Relaxed structures from a DFT study of these cases:
- an O vacancy with 2 N in place of 2 O beside it near the interface of amorphous SiO2 on amorphous InGaZnO4
- an O vacancy near the interface of amorphous SiO2 on amorphous InGaZnO4

They can include metastable forms and reference structures, such as a clean host or a free molecule. Learned potentials proposed many of the starting structures, and made any amorphous part.

A periodic cell (Ga20In20N2O147Si35Zn20, charge +3, net moment 1 μB), relaxed in HSE06:
244
Lattice="11 0 0 0 11 0 0 0 26.3236" pbc="T T T"
O 6.834 4.54 0.043
Si 9.246 10.1 0.138
O 7.551 9.965 0.229
O 4.535 10.297 0.333
O 6.637 1.892 0.378
O 9.672 0.54 0.607
Zn 8.792 2.168 0.583
O 4.587 3.77 0.572
Zn 0.419 5.757 0.565
O 1.5 7.446 0.557
Ga 6.183 0.163 0.694
O 2.038 2.513 0.734
O 1.871 10.405 0.841
In 5.348 5.8 0.904
O 9.531 5.997 1.052
O 6.656 7.416 1.114
O 9.95 9.014 1.159
Zn 2.969 3.865 1.935
In 8.616 7.552 1.907
Ga 0.806 8.761 1.86
In 1.726 1.032 2.176
O 9.076 3.259 2.183
O 1.012 4.75 2.267
Zn 4.432 9.486 2.453
O 5.976 10.918 2.497
O 4.272 5.455 2.686
O 2.537 8.487 2.817
Ga 10.652 3.656 2.972
O 5.965 2.909 3.219
O 10.835 7.54 3.196
O 0.574 10.27 3.197
O 3.362 10.958 3.292
O 3.066 2.533 3.394
Zn 7.822 2.607 3.41
O 0.422 2.068 3.486
O 8.105 8.602 3.627
Zn 3.568 7.053 3.662
Zn 7.384 10.364 3.713
Ga 5.539 4.59 3.776
In 4.898 1.264 3.878
O 7.007 5.695 3.906
Zn 0.747 5.968 3.852
O 5.001 8.362 4.088
Ga 2.139 9.848 4.119
O 8.48 0.942 4.223
In 10.516 0.557 4.625
O 10.301 4.594 4.647
Zn 6.689 7.505 4.642
In 9.827 8.2 4.881
O 2.333 6.222 4.964
Ga 2.405 2.155 5.093
O 6.174 10.921 5.251
O 1.56 0.528 5.428
O 4.738 4.641 5.438
In 8.376 5.122 5.44
O 7.298 3.344 5.619
O 2.517 9.033 5.696
O 4.123 1.786 5.786
Zn 4.951 9.403 5.819
O 8.348 7.152 5.944
O 9.989 9.962 5.883
In 7.527 1.24 6.166
O 1.817 3.577 6.172
Ga 3.088 4.947 6.195
O 10.129 2.022 6.348
O 0.081 7.045 6.285
Zn 10.889 3.85 6.548
Ga 1.862 7.506 6.484
Ga 5.671 3.645 6.715
O 6.01 7.963 6.74
N 9.29 1.607 7.31
In 2.066 10.503 7.252
O 3.077 6.388 7.41
O 6.103 2.01 7.536
O 9.236 4.924 7.502
O 4.251 10.21 7.475
Ga 4.533 1.056 7.557
O 6.371 5.149 7.712
Ga 7.505 8.261 7.723
O 3.919 3.906 7.812
Zn 10.237 9.605 7.771
Ga 10.142 6.642 7.853
Zn 5.05 6.686 7.86
O 2.774 1.276 8.128
O 1.573 8.561 8.169
Ga 2.371 2.999 8.413
N 9.187 8.129 8.519
O 0.41 10.934 8.473
O 0.539 3.297 8.59
Ga 7.742 4.529 8.765
Zn 10.448 1.553 8.941
O 0.453 5.998 9.004
O 6.912 9.365 9.152
In 2.337 6.965 9.447
O 4.394 7.65 9.446
In 4.846 9.625 9.549
O 4.983 0.715 9.589
Zn 4.756 4.154 9.629
O 6.586 3.436 9.817
Ga 10.897 4.459 9.912
Zn 1.095 9.63 10.011
O 3.069 3.009 10.198
O 8.999 4.641 10.179
Ga 6.297 1.675 10.374
O 3.68 5.571 10.531
O 6.598 6.346 10.49
In 8.578 8.995 10.494
O 2.976 10.113 10.723
O 10.336 10.162 10.728
O 10.249 2.232 10.789
In 3.279 1.126 11.08
O 7.822 1.092 11.113
O 1.514 7.987 11.119
Ga 4.974 6.772 11.241
Ga 8.053 5.838 11.4
Zn 2.621 4.299 11.546
O 0.704 4.855 11.502
O 9.235 7.178 11.647
Ga 10.767 0.663 11.71
In 8.568 2.91 11.796
O 5.223 2.035 11.875
O 4.856 8.478 12.015
O 1.433 1.29 12.065
O 7.625 9.327 12.345
In 0.319 6.87 12.388
O 7.642 4.55 12.611
In 2.872 8.992 12.743
Zn 8.008 0.21 12.963
O 4.74 5.769 13.065
O 3.657 0.707 13.277
O 10.019 10.96 13.285
Si 5.151 1.336 13.383
Zn 0.673 4.106 13.449
O 2.35 6.987 13.413
O 6.134 0.044 13.513
O 2.593 4.352 13.473
Zn 8.627 8.034 13.451
Ga 5.895 9.157 13.45
O 8.447 2.082 13.743
O 10.387 5.524 13.731
O 10.498 8.332 13.679
Si 3.309 5.774 13.917
O 1.398 10.096 13.897
In 6.089 4.312 13.996
O 0.007 2.492 14.099
In 1.824 1.206 14.164
Si 10.819 9.82 14.165
O 5.409 2.5 14.426
O 6.934 7.896 14.416
O 4.238 9.179 14.51
Si 9.563 2.471 14.875
Si 9.847 5.43 15.265
O 9.184 3.96 15.414
O 6.46 5.462 15.541
O 3.581 5.764 15.495
O 8.803 6.633 15.541
Si 7.179 6.854 15.685
O 10.261 9.969 15.661
O 2.159 1.983 15.953
O 9.69 1.471 16.116
Si 4.171 9.708 16.074
O 0.164 5.547 16.16
O 5.44 10.677 16.263
O 2.838 10.548 16.44
O 7.903 10.714 16.698
Si 9.483 10.967 16.681
O 4.514 3.772 16.941
Si 3.73 5.174 17.011
O 6.759 7.535 17.07
O 4.311 8.5 17.116
Si 2.561 1.008 17.162
Si 6.51 0.229 17.334
O 6.373 1.844 17.409
O 2.242 4.998 17.629
Si 0.695 5.466 17.678
Si 5.029 2.603 17.926
Si 5.362 7.559 17.907
O 3.866 1.483 17.987
O 4.619 6.133 17.962
O 10.086 10.717 18.137
O 1.388 0.911 18.247
O 0.57 6.955 18.297
O 10.734 4.462 18.498
O 6.315 10.638 18.824
Si 0.021 0.674 19.044
O 10.15 2.017 19.244
O 5.341 3.222 19.384
O 5.778 8.127 19.363
O 2.547 8.035 19.677
Si 10.407 3.51 19.763
Si 1.079 7.355 19.768
Si 5.786 9.644 19.973
O 3.123 4.147 20.446
O 4.244 9.92 20.378
O 0.347 0.016 20.463
O 0.096 8.399 20.511
O 9.135 4.038 20.634
O 1.191 5.999 20.628
O 0.69 3.445 20.734
Si 4.694 3.92 20.672
O 5.32 5.391 20.945
Si 3.264 8.771 20.933
Si 1.742 4.579 21.132
O 6.614 9.799 21.342
Si 0.57 9.707 21.358
O 4.007 7.629 21.817
O 2.113 9.496 21.798
O 4.915 3.013 21.989
Si 8.792 3.963 22.209
Si 4.996 6.406 22.153
O 7.49 3.066 22.5
O 6.415 7.025 22.577
O 1.894 4.711 22.727
O 10.751 9.879 22.718
O 6.004 0.878 22.927
O 8.532 5.441 22.867
O 8.856 8.089 22.875
Si 6.668 10.412 22.851
Si 6.062 2.474 22.978
O 10.097 3.419 22.994
O 8.249 10.641 23.145
Si 7.871 6.872 23.204
O 4.346 5.536 23.391
Si 9.373 9.532 23.423
Si 2.895 5.022 23.928
O 5.993 9.487 23.986
O 5.732 2.964 24.498
Si 10.497 3.422 24.555
O 0.65 2.323 24.822
O 2.91 3.644 24.806
O 2.341 6.282 24.805
O 7.654 6.867 24.834
O 9.637 9.512 25.015
O 2.747 9.06 25.144
O 2.886 0.88 25.202
O 10.832 4.898 25.186
O 9.064 3.158 25.315
Si 2.151 2.342 25.434
In 6.262 8.357 25.604
In 8.677 5.233 25.699
Si 2.707 7.541 25.75
Si 2.995 10.443 25.974
Si 5.888 3.228 26.074
O 4.272 7.301 26.232

A periodic cell (Ga20In20N2O147Si35Zn20, charge +2), relaxed in HSE06:
244
Lattice="11 0 0 0 11 0 0 0 26.3236" pbc="T T T"
O 6.802 4.579 0.056
Si 9.213 10.146 0.115
O 7.519 10.014 0.238
O 6.601 1.939 0.389
O 4.493 10.378 0.389
O 9.646 0.602 0.505
Zn 0.436 5.829 0.544
Zn 8.75 2.218 0.612
O 4.546 3.83 0.575
O 1.502 7.52 0.57
Ga 6.16 0.212 0.722
O 1.988 2.558 0.752
In 5.345 5.851 0.939
O 1.829 10.472 0.874
O 9.555 6.062 1.073
O 6.707 7.429 1.107
O 9.944 9.096 1.151
Zn 2.945 3.932 1.942
Ga 0.797 8.869 1.872
In 8.658 7.616 1.955
In 1.687 1.111 2.235
O 9.047 3.332 2.172
O 1.037 4.84 2.229
Zn 4.415 9.578 2.483
O 5.986 10.988 2.529
O 4.283 5.532 2.715
O 2.522 8.576 2.827
Ga 10.639 3.771 2.926
O 5.949 3.006 3.183
O 10.814 7.661 3.197
O 3.359 0.038 3.335
O 0.542 10.38 3.256
O 3.053 2.589 3.378
O 0.373 2.182 3.498
Zn 7.819 2.747 3.482
O 8.111 8.711 3.627
Zn 3.565 7.137 3.668
Ga 5.564 4.673 3.809
Zn 0.749 6.08 3.838
Zn 7.416 10.482 3.761
In 4.92 1.349 3.882
O 7.037 5.787 3.876
O 5.005 8.443 4.083
Ga 2.115 9.932 4.13
O 8.489 1.066 4.269
O 10.307 4.77 4.518
Zn 6.699 7.583 4.616
In 10.512 0.773 4.793
In 9.84 8.375 4.899
O 2.333 6.338 4.964
Ga 2.441 2.261 5.109
O 6.224 0.008 5.303
In 8.428 5.219 5.405
O 1.546 0.671 5.471
O 7.279 3.449 5.533
O 4.78 4.79 5.479
O 2.475 9.152 5.71
O 4.169 1.917 5.77
Zn 5.01 9.461 5.811
O 8.343 7.277 5.923
O 9.854 10.137 5.944
O 1.832 3.727 6.052
In 7.607 1.362 6.223
Ga 3.1 5.044 6.196
O 0.1 7.257 6.284
O 9.927 2.351 6.437
Zn 10.972 3.965 6.513
Ga 1.892 7.611 6.505
Ga 5.655 3.687 6.72
O 5.996 7.929 6.722
O 9.451 5.04 7.317
In 2.061 10.594 7.279
O 3.099 6.471 7.397
O 4.254 10.246 7.424
Ga 4.564 1.084 7.536
O 6.096 2.057 7.525
N 9.016 2.166 7.62
Ga 7.548 8.221 7.652
Ga 10.205 6.715 7.843
Zn 10.182 9.696 7.821
O 3.993 4.029 7.884
O 6.571 4.928 7.851
Zn 5.082 6.675 7.853
O 2.819 1.37 8.065
O 1.673 8.634 8.228
O 0.388 0.007 8.449
Ga 8.15 3.864 8.401
N 9.209 8.161 8.51
Ga 2.551 3.065 8.61
O 0.706 3.343 8.63
Zn 10.482 1.649 8.871
O 0.518 6.078 8.988
O 6.903 9.287 9.109
O 4.988 0.658 9.542
In 2.403 6.957 9.466
O 4.448 7.614 9.455
In 4.838 9.591 9.465
Zn 5.353 4.462 9.575
O 6.921 3.178 9.879
Ga 10.991 4.517 9.865
O 9.11 4.561 9.976
Zn 1.141 9.582 10.012
O 3.139 2.902 10.342
Ga 6.348 1.484 10.365
O 3.705 5.53 10.503
O 6.417 6.045 10.509
In 8.563 8.988 10.478
O 3.026 10.049 10.716
O 10.381 10.041 10.717
O 10.271 2.138 10.796
O 7.87 0.819 11.078
In 3.322 1.041 11.147
Ga 8.065 5.672 11.145
O 1.554 7.945 11.159
Ga 4.921 6.703 11.341
O 0.78 4.843 11.473
O 9.171 7.058 11.546
In 8.505 2.778 11.624
Zn 2.746 4.265 11.574
Ga 10.751 0.572 11.677
O 5.335 1.862 11.9
O 1.438 1.104 12.084
O 4.831 8.388 12.092
O 7.589 9.208 12.334
In 0.308 6.803 12.35
O 7.718 4.475 12.499
In 2.849 8.901 12.779
Zn 8.011 0.101 12.958
O 4.729 5.667 13.096
O 3.685 0.667 13.334
Zn 0.659 4.007 13.331
O 10.01 10.869 13.269
Si 5.203 1.249 13.431
O 2.348 6.894 13.437
Zn 8.578 7.856 13.359
O 2.586 4.261 13.502
Ga 5.889 9.074 13.498
O 8.441 2.016 13.645
O 10.442 8.239 13.623
O 6.165 10.943 13.615
O 10.415 5.451 13.706
In 6.198 4.231 13.908
O 1.373 9.978 13.949
Si 3.295 5.679 13.953
O 0.017 2.416 14.06
Si 10.779 9.713 14.145
In 1.8 1.108 14.165
O 5.466 2.454 14.427
O 6.932 7.809 14.439
O 4.221 9.114 14.554
Si 9.55 2.389 14.781
Si 9.859 5.334 15.225
O 9.177 3.871 15.35
O 6.462 5.359 15.504
O 3.561 5.717 15.533
O 8.81 6.528 15.524
O 10.19 9.849 15.637
Si 7.189 6.745 15.681
O 9.663 1.379 16.024
O 2.131 1.861 15.969
Si 4.159 9.638 16.112
O 0.157 5.447 16.152
O 5.393 10.653 16.298
O 2.812 10.433 16.521
Si 9.449 10.897 16.631
O 7.867 10.668 16.696
O 4.467 3.708 16.969
Si 3.711 5.123 17.039
O 6.787 7.399 17.09
O 4.359 8.429 17.143
Si 2.541 0.916 17.192
Si 6.487 0.191 17.346
O 6.351 1.804 17.447
O 2.223 4.972 17.671
Si 0.667 5.411 17.673
Si 5.395 7.473 17.926
O 3.845 1.414 18.011
Si 4.993 2.547 17.951
O 4.62 6.063 17.996
O 10.069 10.682 18.09
O 1.381 0.847 18.296
O 0.506 6.907 18.277
O 10.713 4.414 18.508
O 6.318 10.588 18.835
Si 10.98 0.625 19.029
O 10.126 1.977 19.229
O 5.288 3.174 19.412
O 5.811 8.067 19.378
O 2.486 7.99 19.641
Si 1.018 7.314 19.744
Si 10.382 3.462 19.767
Si 5.768 9.593 19.968
O 4.21 9.858 20.315
O 3.083 4.137 20.486
O 0.044 8.357 20.5
O 0.247 10.969 20.463
O 9.096 3.976 20.622
O 1.13 5.966 20.615
Si 4.655 3.893 20.693
O 0.654 3.412 20.759
Si 3.217 8.731 20.884
O 5.301 5.359 20.956
Si 1.691 4.564 21.153
Si 0.521 9.665 21.346
O 6.55 9.791 21.358
O 2.077 9.474 21.75
O 3.955 7.595 21.778
O 4.872 2.994 22.015
Si 4.956 6.391 22.145
Si 8.75 3.959 22.198
O 7.451 3.066 22.516
O 6.358 7.034 22.582
O 1.835 4.746 22.747
O 10.739 9.826 22.731
O 8.484 5.46 22.774
O 8.799 8.095 22.841
Si 6.646 10.418 22.856
O 5.98 0.88 22.965
Si 6.026 2.479 23.006
O 10.053 3.448 23.006
O 8.238 10.653 23.097
Si 7.829 6.868 23.177
O 4.301 5.536 23.386
Si 9.334 9.523 23.406
Si 2.847 5.059 23.944
O 6 9.492 24.004
O 5.693 2.992 24.516
Si 10.457 3.471 24.566
O 0.608 2.368 24.831
O 2.86 3.688 24.828
O 2.333 6.341 24.818
O 7.644 6.854 24.808
O 9.556 9.494 25.003
O 2.845 0.929 25.222
O 10.805 4.951 25.183
O 2.744 9.124 25.174
O 9.029 3.217 25.336
Si 2.102 2.387 25.459
In 6.298 8.37 25.617
In 8.658 5.275 25.765
Si 2.711 7.599 25.77
Si 2.964 10.504 26.016
Si 5.848 3.273 26.092
O 4.278 7.35 26.243

A periodic cell (Ga20In20N2O147Si35Zn20, charge +1, net moment 1 μB), relaxed in HSE06:
244
Lattice="11 0 0 0 11 0 0 0 26.3236" pbc="T T T"
O 6.83 4.58 0.01
Si 9.273 10.111 0.085
O 4.667 10.342 0.081
O 7.58 10.003 0.175
O 9.72 0.575 0.432
O 6.67 1.925 0.401
O 1.52 7.509 0.532
Zn 8.795 2.173 0.551
O 4.601 3.787 0.566
Zn 0.414 5.829 0.566
Ga 6.212 0.188 0.693
O 2.084 2.528 0.739
O 2.025 10.459 0.841
In 5.356 5.837 0.906
O 9.515 6.063 1.022
O 6.646 7.47 1.1
O 9.964 9.072 1.155
In 8.609 7.617 1.903
Ga 0.867 8.783 1.889
Zn 2.971 3.894 1.963
O 9.043 3.251 2.14
In 1.813 1.042 2.215
O 1.025 4.776 2.199
O 5.986 10.856 2.467
O 4.272 5.458 2.662
Zn 4.552 9.454 2.686
Ga 10.659 3.657 2.846
O 2.653 8.503 2.829
O 10.914 7.569 3.124
O 5.965 2.896 3.2
O 0.659 10.298 3.185
O 0.41 2.076 3.411
O 3.089 2.54 3.422
Zn 7.825 2.576 3.427
O 3.43 10.972 3.367
O 8.131 8.618 3.647
Zn 3.635 7.045 3.732
Zn 7.404 10.381 3.75
Ga 5.52 4.576 3.77
O 6.964 5.705 3.896
Zn 0.773 5.981 3.866
In 4.945 1.278 3.995
Ga 2.183 9.854 4.139
O 8.517 0.942 4.224
O 5.088 8.296 4.24
O 10.271 4.611 4.456
In 10.567 0.683 4.732
Zn 6.818 7.509 4.835
In 9.918 8.263 4.826
O 2.378 6.211 4.94
Ga 2.451 2.215 5.149
O 6.161 10.969 5.209
In 8.345 5.017 5.335
O 4.737 4.6 5.421
O 1.598 0.6 5.507
O 7.306 3.237 5.625
O 2.551 9.065 5.709
O 8.57 6.995 5.82
O 10.098 10.002 5.822
O 4.104 1.791 5.906
Zn 5.043 9.432 5.926
O 1.735 3.65 6.065
O 0.182 7.084 6.124
Zn 10.797 3.745 6.184
Ga 3.088 4.964 6.235
In 7.723 1.176 6.255
O 10.009 1.984 6.485
Ga 1.915 7.537 6.51
Ga 5.62 3.625 6.765
O 6.2 8.13 6.917
O 9.365 4.799 7.338
In 2.109 10.487 7.297
O 3.176 6.468 7.379
Ga 10.024 6.672 7.532
O 6.085 2.002 7.569
O 4.237 10.208 7.551
Ga 4.54 1.024 7.686
O 3.901 3.984 7.731
O 6.476 5.073 7.689
Zn 9.822 10.11 7.784
Zn 5.259 6.686 7.94
N 7.926 10.92 7.943
Ga 7.404 9.016 8.029
Zn 10.975 1.745 8.134
N 9.166 8.235 8.145
O 1.679 8.604 8.219
O 2.82 1.328 8.444
O 0.428 10.966 8.444
Ga 7.905 4.386 8.604
Ga 2.639 3.151 8.698
O 0.411 6.152 8.743
O 0.784 3.324 8.896
Ga 7.043 0.977 9.32
In 2.316 6.993 9.415
O 4.468 7.553 9.509
O 5.189 0.607 9.659
O 7.223 2.962 9.669
Ga 10.831 4.726 9.705
O 6.874 8.969 9.813
O 8.989 5.038 9.947
In 4.824 9.533 9.863
Zn 0.967 9.576 9.98
O 3.502 3.102 10.394
Zn 5.422 3.7 10.503
O 6.192 5.579 10.708
O 3.247 5.736 10.738
O 2.942 10.069 10.765
O 10.353 10.261 10.799
In 3.177 1.09 10.877
O 7.814 0.552 10.965
In 8.44 9.491 11.088
O 1.407 8.011 11.154
O 9.913 2.482 11.329
Ga 4.763 6.623 11.302
O 0.552 4.963 11.372
Ga 7.943 5.773 11.352
Zn 2.42 4.263 11.588
O 8.866 7.29 11.74
Ga 10.656 0.829 11.755
In 7.924 2.488 11.789
O 1.353 1.549 11.887
O 5.817 2.495 12.098
O 4.826 8.394 12.063
In 0.307 6.856 12.466
Zn 10.586 3.812 12.622
O 7.796 4.464 12.637
In 2.766 8.892 12.749
O 3.675 1.21 12.938
O 7.657 9.414 13.023
O 4.626 5.6 13.116
O 10.007 0.02 13.342
Si 5.203 1.556 13.347
O 5.96 0.132 13.483
O 2.462 4.141 13.513
O 2.282 6.837 13.459
Ga 5.817 9.127 13.55
O 10.273 5.494 13.671
Zn 8.595 7.821 13.687
O 10.488 8.37 13.68
Zn 7.939 0.161 13.818
O 1.443 10.143 13.759
In 1.96 1.987 13.941
In 6.138 4.266 13.944
Si 3.186 5.563 13.945
O 8.306 2.036 13.996
O 10.92 2.644 14.113
Si 10.899 9.875 14.117
O 6.65 7.66 14.474
O 4.15 9.212 14.501
O 5.296 2.542 14.589
Si 9.543 2.503 14.964
Si 9.821 5.413 15.22
O 9.153 3.979 15.52
O 3.487 5.623 15.525
O 8.719 6.614 15.452
O 6.465 5.239 15.641
Si 7.064 6.689 15.71
O 10.372 10.005 15.661
O 2.207 1.925 15.904
O 0.104 5.639 16.144
Si 4.131 9.665 16.078
O 9.797 1.515 16.204
O 5.441 10.598 16.235
O 2.808 10.449 16.528
O 7.933 10.781 16.472
Si 9.546 10.982 16.645
Si 3.64 5.095 17.048
Si 2.52 0.95 17.116
O 4.422 3.701 17.053
O 6.748 7.357 17.136
O 4.337 8.425 17.073
Si 6.539 0.181 17.25
O 6.333 1.775 17.418
O 2.142 4.949 17.662
Si 0.621 5.49 17.657
Si 5.327 7.469 17.914
O 3.816 1.383 18.004
Si 4.976 2.505 17.961
O 4.514 6.084 17.992
O 1.295 0.909 18.164
O 9.975 10.721 18.165
O 0.561 6.982 18.284
O 10.627 4.519 18.486
O 6.459 10.506 18.716
Si 10.965 0.687 19.02
O 10.118 2.042 19.25
O 5.33 3.087 19.433
O 5.752 8.067 19.363
O 2.577 8.097 19.605
Si 10.353 3.547 19.749
Si 1.13 7.38 19.729
Si 5.853 9.604 19.908
O 4.32 9.947 20.315
O 0.324 0.029 20.437
O 3.104 4.035 20.451
O 0.146 8.402 20.498
O 9.094 4.059 20.649
O 1.304 6.027 20.581
O 0.645 3.507 20.705
Si 4.681 3.851 20.682
O 5.265 5.349 20.895
Si 3.312 8.814 20.862
Si 1.751 4.581 21.109
Si 0.604 9.725 21.327
O 6.693 9.81 21.261
O 4.023 7.647 21.743
O 2.168 9.563 21.721
O 4.921 3 22.031
Si 4.991 6.404 22.087
Si 8.79 3.974 22.234
O 7.5 3.059 22.521
O 6.436 6.989 22.455
O 1.892 4.732 22.704
O 10.803 9.843 22.703
O 8.868 8.071 22.828
Si 6.731 10.393 22.786
O 6.052 0.853 22.902
O 8.523 5.441 22.911
Si 6.08 2.45 23
O 10.114 3.444 22.991
O 8.312 10.635 23.085
Si 7.846 6.889 23.188
O 4.338 5.571 23.346
Si 9.409 9.501 23.392
Si 2.888 5.072 23.909
O 6.074 9.402 23.859
O 5.746 2.925 24.517
Si 10.509 3.483 24.559
O 2.336 6.355 24.749
O 0.667 2.395 24.835
O 2.913 3.711 24.808
O 7.593 6.912 24.803
O 9.652 9.452 24.981
O 2.897 0.94 25.146
O 2.764 9.111 25.099
O 10.834 4.969 25.166
O 9.073 3.221 25.307
Si 2.172 2.392 25.441
In 6.2 8.446 25.611
In 8.664 5.296 25.675
Si 2.716 7.598 25.718
Si 3.075 10.5 25.917
Si 5.903 3.246 26.088
O 4.277 7.322 26.185

A periodic cell (Ga20In20N2O147Si35Zn20, charge +1, net moment 1 μB), relaxed in HSE06:
244
Lattice="11 0 0 0 11 0 0 0 26.3236" pbc="T T T"
O 6.832 4.586 0.036
Si 9.294 10.166 0.061
O 7.598 10.031 0.2
O 4.572 10.372 0.312
O 9.725 0.628 0.428
O 6.647 1.944 0.413
Zn 0.478 5.838 0.505
Zn 8.777 2.209 0.594
O 4.581 3.837 0.583
O 1.573 7.519 0.582
Ga 6.217 0.204 0.724
O 2.003 2.546 0.716
O 1.92 10.464 0.855
In 5.402 5.864 0.954
O 9.597 6.082 1.004
O 6.755 7.456 1.123
O 10.045 9.13 1.094
Zn 2.959 3.938 1.905
In 8.761 7.667 1.882
Ga 0.889 8.894 1.888
O 9.07 3.32 2.141
In 1.747 1.101 2.216
O 1.041 4.829 2.194
Zn 4.426 9.585 2.529
O 6.006 10.943 2.511
O 4.275 5.562 2.684
Ga 10.662 3.742 2.885
O 2.569 8.609 2.879
O 5.964 3.001 3.169
O 10.841 7.653 3.151
O 0.609 10.398 3.222
O 3.07 2.595 3.319
O 3.39 0.047 3.356
O 0.44 2.189 3.509
Zn 7.835 2.766 3.474
O 8.184 8.758 3.545
Zn 3.563 7.145 3.727
Ga 5.527 4.659 3.773
O 7.03 5.747 3.774
Zn 0.764 6.064 3.798
Zn 7.465 10.531 3.775
In 4.951 1.352 3.904
O 5.034 8.441 4.122
O 8.529 1.104 4.238
Ga 2.135 9.999 4.232
Zn 6.735 7.597 4.302
O 10.244 4.777 4.454
In 10.543 0.747 4.79
O 2.302 6.318 4.946
In 9.899 8.343 4.881
Ga 2.354 2.276 5.025
O 6.236 0.113 5.257
O 4.764 4.833 5.425
In 8.365 5.241 5.384
O 1.596 0.624 5.496
O 7.331 3.469 5.54
O 4.067 1.947 5.704
O 8.229 7.297 5.763
O 2.45 9.111 5.771
Zn 5.169 9.523 5.828
O 9.943 10.071 5.876
O 1.712 3.733 5.97
Zn 10.793 3.935 6.236
Ga 3.051 5.017 6.194
In 7.754 1.452 6.273
O 0.033 7.118 6.275
O 10.009 2.162 6.413
Ga 1.817 7.571 6.542
Ga 5.67 3.875 6.758
O 5.961 8.139 6.985
O 9.325 5.016 7.347
Ga 4.546 1.247 7.383
O 6.071 2.23 7.438
O 3.073 6.475 7.388
Ga 7.65 7.969 7.448
O 4.319 10.4 7.372
In 2.147 10.492 7.425
O 3.902 4.063 7.691
O 6.526 5.311 7.685
Zn 5.016 6.672 7.912
Zn 9.759 10.003 7.899
N 8.343 0.433 8.036
Zn 10.939 1.727 8.025
Ga 10.255 6.697 7.953
O 2.886 1.433 8.221
O 1.556 8.524 8.254
O 0.402 10.976 8.376
N 9.121 8.12 8.511
Ga 2.631 3.196 8.652
Ga 7.903 4.592 8.703
O 0.786 3.274 8.81
O 0.528 5.959 9.013
O 4.424 7.774 9.41
In 4.85 9.757 9.386
In 2.323 6.988 9.531
Ga 7.278 0.501 9.611
O 5.409 0.832 9.632
O 6.929 9.644 9.585
O 7.212 3.249 9.75
Ga 10.873 4.378 10.029
O 9.105 5.095 10.016
Zn 0.994 9.564 10.038
O 2.901 10.219 10.047
Zn 5.408 2.755 10.211
O 3.431 3.004 10.369
O 3.611 5.769 10.61
O 6.703 6.633 10.595
In 8.553 8.807 10.62
O 10.25 10.106 10.598
In 2.948 1.037 10.853
Ga 4.974 6.92 11.05
O 8.27 0.806 11.158
O 10.135 2.76 11.19
O 1.581 8.074 11.322
O 0.894 4.948 11.437
Ga 8.086 5.847 11.433
Ga 10.365 0.765 11.504
In 8.083 2.825 11.739
Zn 2.91 4.39 11.694
O 9.278 7.175 11.802
O 1.174 1.187 11.87
O 5.904 2.353 12.092
O 4.703 8.391 12.17
In 0.33 6.786 12.456
O 7.614 9.207 12.543
O 7.586 4.62 12.649
O 3.691 1.049 12.832
Zn 0.284 3.758 12.883
Zn 7.981 0.105 13.087
In 2.791 8.645 13.088
O 4.472 5.36 13.194
O 10.013 10.898 13.203
Si 5.23 1.424 13.29
O 6.019 0.003 13.44
O 2.314 4.03 13.549
Ga 5.878 9.095 13.475
O 2.199 6.705 13.629
O 10.355 5.359 13.662
Zn 8.663 7.958 13.659
O 8.35 1.986 13.783
O 10.581 8.308 13.765
In 1.841 1.343 13.938
O 1.457 10.139 13.898
In 6.013 4.165 13.988
Si 3.085 5.393 14.072
Si 10.861 9.849 14.115
O 10.966 2.396 14.165
O 5.282 2.375 14.565
O 6.84 7.856 14.569
O 4.195 9.154 14.605
Si 9.495 2.389 14.867
Si 9.836 5.303 15.186
O 9.124 3.878 15.411
O 8.77 6.526 15.428
O 6.397 5.334 15.543
O 3.41 5.535 15.635
O 10.291 10.011 15.625
Si 7.137 6.707 15.705
O 2.374 1.735 15.809
O 9.599 1.46 16.175
O 0.11 5.468 16.152
Si 4.17 9.596 16.182
O 5.404 10.612 16.322
O 2.811 10.309 16.672
O 7.89 10.622 16.683
Si 9.468 10.933 16.663
Si 2.568 0.868 17.124
O 4.431 3.643 17.099
Si 3.635 5.031 17.147
O 4.429 8.342 17.139
O 6.829 7.256 17.193
Si 6.513 0.137 17.354
O 6.35 1.742 17.508
Si 0.602 5.394 17.675
O 2.139 4.896 17.78
Si 4.977 2.452 18.02
Si 5.409 7.373 17.97
O 1.289 0.994 18.097
O 3.823 1.326 18.055
O 4.554 6.009 18.062
O 10.049 10.677 18.138
O 0.485 6.9 18.272
O 10.614 4.426 18.51
O 6.36 10.497 18.833
Si 0.009 0.66 18.986
O 10.114 1.966 19.303
O 5.798 7.995 19.425
O 5.281 3.051 19.497
O 2.494 7.992 19.617
Si 1.021 7.325 19.721
Si 10.349 3.474 19.781
Si 5.786 9.534 19.975
O 4.233 9.827 20.332
O 0.459 10.988 20.372
O 3.091 4.144 20.501
O 0.052 8.389 20.456
O 9.066 3.989 20.643
O 1.14 6.002 20.629
O 0.643 3.46 20.748
Si 4.651 3.846 20.729
Si 3.234 8.693 20.876
O 5.342 5.297 20.968
Si 1.696 4.591 21.149
Si 0.571 9.685 21.292
O 6.573 9.757 21.36
O 3.97 7.54 21.749
O 2.096 9.412 21.768
O 4.83 2.98 22.08
Si 4.99 6.357 22.131
Si 8.739 3.951 22.219
O 7.43 3.069 22.531
O 6.392 7.016 22.55
O 10.721 9.902 22.628
O 1.851 4.762 22.745
O 8.502 5.445 22.841
O 8.836 8.09 22.822
Si 6.649 10.398 22.85
O 5.98 0.86 22.951
Si 6.016 2.457 23.029
O 10.053 3.417 22.99
O 8.235 10.648 23.103
Si 7.85 6.879 23.181
O 4.335 5.526 23.387
Si 9.361 9.535 23.362
Si 2.877 5.053 23.938
O 6.005 9.463 23.986
O 5.708 2.947 24.547
Si 10.486 3.458 24.544
O 0.64 2.355 24.785
O 2.892 3.676 24.809
O 2.372 6.329 24.827
O 7.658 6.889 24.809
O 9.638 9.506 24.95
O 10.845 4.939 25.146
O 2.792 9.11 25.148
O 2.88 0.919 25.183
O 9.059 3.218 25.32
Si 2.128 2.371 25.428
In 6.306 8.397 25.637
In 8.685 5.277 25.718
Si 2.764 7.595 25.767
Si 3.032 10.498 25.979
Si 5.88 3.269 26.111
O 4.334 7.347 26.227
